First-principles data

HfFePtAl in F-43m by PBEsol -> single-crystal elastic constant C12 165.1 GPa, single-crystal elastic constant C44 85.18 GPa, maximum spin magnetic moment on a single atom 1.091 μB, Poisson's ratio (Hill) 0.351, isotropic aggregate V_P 4.663 km s⁻¹, v_t (polycrystal) 2.233 km s⁻¹
Co3Ag in P-6m2, #187 by PBEsol -> single-crystal elastic constant C12 190.4 GPa, single-crystal elastic constant C13 106.7 GPa, single-crystal elastic constant C33 311.4 GPa, single-crystal elastic constant C44 54.34 GPa, maximum spin magnetic moment on a single atom 1.655 μB, Poisson's ratio (Hill) 0.348
MoRh2Co in I4/mmm, #139 by PBEsol -> single-crystal elastic constant C12 226.1 GPa, single-crystal elastic constant C13 202.2 GPa, single-crystal elastic constant C33 441.5 GPa, single-crystal elastic constant C44 173.1 GPa, maximum spin magnetic moment on a single atom 1.292 μB, Poisson's ratio (Hill) 0.278
MnAu2Ga in Fm-3m, #225 by r2SCAN -> single-crystal elastic constant C12 116.6 GPa, single-crystal elastic constant C44 37.39 GPa, maximum spin magnetic moment on a single atom 4.267 μB, Poisson's ratio (Hill) 0.446
IrCo in I41/amd by PBEsol -> single-crystal elastic constant C12 229.8 GPa, single-crystal elastic constant C13 219.2 GPa, single-crystal elastic constant C33 542.1 GPa, single-crystal elastic constant C44 229.4 GPa, maximum spin magnetic moment on a single atom 0.826 μB, Poisson's ratio (Hill) 0.251
MoCoGa in I4mm by PBEsol -> single-crystal elastic constant C12 143.7 GPa, single-crystal elastic constant C13 189.2 GPa, single-crystal elastic constant C33 258.4 GPa, single-crystal elastic constant C44 146.0 GPa, maximum spin magnetic moment on a single atom 0.275 μB, Poisson's ratio (Hill) 0.312
CrIrGa2 in Fm-3m, #225 by PBEsol -> single-crystal elastic constant C12 149.9 GPa, single-crystal elastic constant C44 74.03 GPa, maximum spin magnetic moment on a single atom 2.799 μB, Poisson's ratio (Hill) 0.353, isotropic aggregate V_P 4.657 km s⁻¹, v_t (polycrystal) 2.220 km s⁻¹
Ni2AuCu in I-4m2, #119 by PBEsol -> single-crystal elastic constant C12 184.4 GPa, single-crystal elastic constant C13 170.8 GPa, single-crystal elastic constant C33 253.9 GPa, single-crystal elastic constant C44 89.36 GPa, maximum spin magnetic moment on a single atom 0.326 μB, Poisson's ratio (Hill) 0.360
MoMnIrSi in F-43m, #216 by PBEsol -> single-crystal elastic constant C12 204.9 GPa, single-crystal elastic constant C44 130.2 GPa, maximum spin magnetic moment on a single atom 2.523 μB, Poisson's ratio (Hill) 0.313, isotropic aggregate V_P 5.976 km s⁻¹, v_t (polycrystal) 3.117 km s⁻¹
YNpSb2 in P4/mmm, #123 by PBEsol -> single-crystal elastic constant C12 86.40 GPa, single-crystal elastic constant C13 7.12 GPa, single-crystal elastic constant C33 187.6 GPa, single-crystal elastic constant C44 17.36 GPa, maximum spin magnetic moment on a single atom 3.589 μB, Poisson's ratio (Hill) 0.293
CoCu2Al in R3m, #160 by PBEsol -> single-crystal elastic constant C12 113.1 GPa, single-crystal elastic constant C13 92.08 GPa, single-crystal elastic constant C33 301.0 GPa, single-crystal elastic constant C44 59.32 GPa, maximum spin magnetic moment on a single atom 1.030 μB, Poisson's ratio (Hill) 0.323
CoNiCu2 in P3m1 by PBEsol -> single-crystal elastic constant C12 161.6 GPa, single-crystal elastic constant C13 112.4 GPa, single-crystal elastic constant C33 349.9 GPa, single-crystal elastic constant C44 62.81 GPa, maximum spin magnetic moment on a single atom 1.653 μB, Poisson's ratio (Hill) 0.324
VRuIrGa in F-43m, #216 by PBEsol -> single-crystal elastic constant C12 232.7 GPa, single-crystal elastic constant C44 111.5 GPa, maximum spin magnetic moment on a single atom 0.916 μB, Poisson's ratio (Hill) 0.365, isotropic aggregate V_P 5.353 km s⁻¹, v_t (polycrystal) 2.465 km s⁻¹